Task: estimate the result of a mean-field microkinetic model on optB88-vdW//rev-vdW-DF2 (worse than guessing on published processes) for two-step Ir-on-Ir(100) thermal ALD (pulse order [CpIr(CO)2] → N2H4) (doses: 10 Pa for 2 s then 100 Pa for 10 s, with 5 s purges) (remark: this model missed its lab check; the precursor already loosens a ligand as it lands; the model has no sink for the precursor's carbon, so any that stays limits growth; no growth of Ir, with solid C favoured; that may be false, as this functional puts deposition too far uphill).
Answer: net Ir growth per cycle (100 °C) 0.00 atoms/nm²